Simulation summary

Within r2SCAN on HSE06 geometries, a pair made of an Y substitutional on Al and the N self-interstitial in aluminium nitride (spin-1/2 center with charge 0, near-Cs symmetry) is found to have a total spin population on the Al atoms of 0.05 electrons, a total spin population on the N atoms of 0.91 electrons and a total spin population on the Y atoms of 0.04 electrons.